Calculated properties

| Compound | Symmetry | Case | Method | Remark | Result |
|---|---|---|---|---|---|
| ordered Mg0.75Zn0.25O | P-43m | -1% isotropic strain within the (001) plane | DFT (PBE) | - | strain energy Es 0.886 meV per atom; mean in-plane stress σ∥ (positive = tensile) -1.091 GPa |
| V3PdCu3Mg | P4mm | +1.2% biaxial strain in the (001) plane | DFT (PBEsol) | - | strain energy Es 1.356 meV per atom; mean in-plane stress σ∥ (positive = tensile) 1.375 GPa |
| CaAgGaSb2 | P3m1 | +1% biaxial strain in the (10-10) plane | SevenNet-0 (machine-learned potential) | - | strain energy Es 0.647 meV per atom; mean in-plane stress σ∥ (positive = tensile) 0.371 GPa |
| ZrRuN2 | R-3m | uniaxial [11-20] strain of -1.5% | optB88-vdW | - | strain energy Es 3.380 meV per atom; uniaxial stress (tension positive) -6.669 GPa |
| MoSiC2 | P-4m2 | +2% biaxial strain in the (001) plane | r2SCAN meta-GGA | doubtful | strain energy Es 8.520 meV per atom |
| Ni3Fe | R-3m | -1.2% uniaxial strain along [0001] | EAM (force field) | - | strain energy Es 1.451 meV per atom; uniaxial stress (tension positive) -3.546 GPa |
| ZrSiS | P4/nmm | -2.4% isotropic strain within the (001) plane | DFT (PBEsol) | - | strain energy Es 19.29 meV per atom; mean in-plane stress σ∥ (positive = tensile) -7.444 GPa |
| BiSb3SeTe5 | Cm | +2.4% biaxial strain in the (010) plane | SevenNet-0+D3(BJ) (machine-learned potential) | - | strain energy Es 5.707 meV per atom; mean in-plane stress σ∥ (positive = tensile) 1.137 GPa |
| marcasite-type RuAs2 | Pnnm | (001)-plane biaxial strain: +2.4%, cell clamped out of plane | MS2 | - | strain energy Es 26.26 meV per atom; mean in-plane stress σ∥ (positive = tensile) 9.981 GPa |
| LaYAl2O6 | R32 | +1% isotropic strain within the (0001) plane | PET-MAD-S 1.6 (machine-learned potential) | - | strain energy Es 2.911 meV per atom; mean in-plane stress σ∥ (positive = tensile) 4.402 GPa |
| wurtzite AlP | P63mc | +3% uniaxial strain along [11-20] | DFT-LDA | - | strain energy Es 7.023 meV per atom; uniaxial stress (tension positive) 3.711 GPa |
| Pb8S2Se3Te3 | Pmm2 | uniaxial [001] strain of +2% | SevenNet-l3i5 (machine-learned potential) | - | strain energy Es 1.836 meV per atom; uniaxial stress (tension positive) 0.866 GPa |
| BaPbTi2O6 | P4/mmm | -2.25% isotropic strain within the (001) plane | WC | doubtful: it includes the strain energy of another functional's geometry | strain energy Es 13.33 meV per atom |
| cassiterite (SnO2) | - | uniaxial [001] strain of -1% | PET-OMat-S (machine-learned potential) | - | strain energy Es 1.132 meV per atom; uniaxial stress (tension positive) -2.904 GPa |
| Sr4As2O | I4/mmm | +3% uniaxial strain along [110] | PBE+D3(BJ) | - | strain energy Es 5.880 meV per atom; uniaxial stress (tension positive) 2.310 GPa |
| GeSiN2O | Cm | uniaxial [100] strain of +1% | PET-MAD-S 1.6 (machine-learned potential) | - | strain energy Es 0.701 meV per atom; uniaxial stress (tension positive) 1.792 GPa |
| thortveitite-type Mg2As2O7 | - | -1% isotropic strain within the (001) plane | DFT (PBEsol) | - | strain energy Es 0.969 meV per atom; mean in-plane stress σ∥ (positive = tensile) -1.329 GPa |
| SnSiO4 | Cmmm | +2% biaxial strain in the (001) plane, other dimensions held | SevenNet-0 (machine-learned potential) | - | strain energy Es 12.32 meV per atom; mean in-plane stress σ∥ (positive = tensile) 9.102 GPa |
| Hf3Nb2O10 | I4/mmm | (001)-plane biaxial strain: +2.4%, cell clamped out of plane | r2SCAN meta-GGA | doubtful: two programs disagree under PBEsol | strain energy Es 24.73 meV per atom |
| Cd4SSeTe2 | Pm | -1.5% isotropic strain within the (001) plane | DFT (PBEsol) | - | strain energy Es 2.822 meV per atom; mean in-plane stress σ∥ (positive = tensile) -0.991 GPa |
| ordered W0.5Mo0.5N | Imm2 | uniaxial [100] strain of -1% | SevenNet-l3i5 (machine-learned potential) | - | strain energy Es 1.184 meV per atom; uniaxial stress (tension positive) -3.742 GPa |
| Hf2SnGeO8 | Cmmm | (010)-plane biaxial strain: +1.5%, cell clamped out of plane | PET-MAD-S 1.6 (machine-learned potential) | - | strain energy Es 10.11 meV per atom; mean in-plane stress σ∥ (positive = tensile) 8.970 GPa |
| SnMoS4 | P-6m2 | +2.4% isotropic strain within the (0001) plane | rev-vdW-DF2 | doubtful | strain energy Es 14.99 meV per atom |
| MoSe2 | - | free-standing 2D crystal, in-plane uniaxial ε = +2.4%, ⊥ shortest lattice translation, other dimensions kept constant | SevenNet-0 (machine-learned potential) | - | strain energy Es 4.891 meV per atom; uniaxial membrane stress (negative in compression) 2.037 N/m |